DFT results

hybrid DFT (HSE06) predicts that Cu₂CdSiS₂Se₂ in Fmm2 (at 0.5 GPa) has a longest distance from Cd to its first shell of neighbours of 2.627 Å and a change in volume of -0.731 %.

DFT (PBEsol) gives ScPt₅P in P4/mmm a lowest optical phonon at the zone centre (negative if imaginary) of 78.87 cm⁻¹, a resistivity from phonons at 300 K (in the basal plane) of 17.79 μΩ cm, a resistivity from phonons at 300 K (along c) of 12.53 μΩ cm, an electron-phonon coupling constant λ of 0.161 and an electrons' mean free path at 300 K of 29.83 nm.